When Hf2VTa6C6 [Immm] is calculated with PET-OMat-S (machine-learned potential), the shear modulus (Hill average) is 114.2 GPa, the Young's modulus (Hill average) is 291.8 GPa, the highest zone-centre vibration of the computed cell is 713.5 cm⁻¹, the energy of mixing from HfTa2C2 and VTa2C2 in the Immm structure is 34.91 meV/atom, the Poisson's ratio (Hill average) is 0.278 and the longitudinal speed of sound in a polycrystal is 5.331 km/s.
When the (001) surface of Ta2MoO6 [P42/mnm] (4.3 Å film) is calculated with r2SCAN+rVV10, the surface energy is 2.54 J/m2.